P on Bi's site in Aurivillius-phase SrBi2Ta2O9 in Cmc21 was studied in r2SCAN meta-GGA, where its distance from the P atom to its nearest neighbour, O (charge +2) equals 1.52 Å, its displacement of the P atom from the lattice site (charge +2) equals 0.76 Å, its distance from the P atom to its nearest neighbour, O (charge 0) equals 1.48 Å and its displacement of the P atom from the lattice site (charge 0) equals 0.80 Å.